Within r2SCAN+rVV10, a ferroelectric Pca2_1 Hf₀.₅Zr₀.₅O₂(001) film sandwiched between Ti-terminated TiN(111) electrodes under short-circuit conditions (8 cation planes thick, ordered alloy, rock-salt TiN strained to fit the film, abrupt single-domain model, polarization counted from cubic fluorite, with 1/2 H added for each outermost cation at its top interface, polarized away from the top interface, at the interface that the polarization points away from) (remark: not checked against measurements; the film became distorted at an interface) is found to have a 2D density of H(film)···Ti(electrode) close contacts of 11.4 per nm², a minimum d(H–Ti) across the interface (film H, electrode Ti) of 2.01 Å, a mean separation of film H and electrode Ti atoms in contact across the interface of 2.07 Å, a 2D density of O(film)···Ti(electrode) close contacts of 22.7 per nm², a minimum d(O–Ti) across the interface (film O, electrode Ti) of 2.03 Å and a mean separation of film O and electrode Ti atoms in contact across the interface of 2.16 Å.